Calculated properties

crystal, symmetry, case, theory, remark, calculated band gap E_g [eV], experimental value
Co3Pd2Pt3, "P3m1, no. 156", -, HSE06, -, 0.0, -
C16H10CdN4O2, "P-1, no. 2", -, N12, -, 2.6, -
Hg3PbS4, "P-43m, no. 215", -, rSCAN, -, 0.8, -
Br2CO4, "Pna2_1, no. 33", -, r²SCAN, -, 2.4, -
CoInMn2, "F-43m, no. 216", -, rSCAN, doubtful, 0.0, -
Cs2F2I4Sn, "I4/mmm, no. 139", -, r²SCAN, -, 1.8, -
rhombohedral S, R-3, +2.25% biaxial strain in the (0001) plane, DSH, -, 4.3, "unstrained S (native sulfur, Fddd): band gap = 2.6 eV (approximate)"
Al2CoIr, "I4/mmm, no. 139", in the CoNiAl2 lattice, PBEsol+DMFT, -, 0.0, -